Within r2SCAN+D3(BJ), rhombohedral CB₄Cl₆O (R3m) is found to have a lowest optical phonon at the zone centre (negative if imaginary) of 34.13 cm⁻¹.
Pt2NbGe2 (I4/mmm) was studied in PBEsol, where its lowest optical phonon at the zone centre (negative if imaginary) equals -51.52 cm⁻¹.
A sheet of ordered BiOCl₀.₅Br₀.₅ (both in-plane lattice constants changed by -1%) was studied in LDA, where its lowest optical phonon at the zone centre (negative if imaginary) equals 70.87 cm⁻¹.
Within AM05, tetragonal GaCuBr₄ (I-4) is found to have a lowest optical phonon at the zone centre (negative if imaginary) of 35.72 cm⁻¹.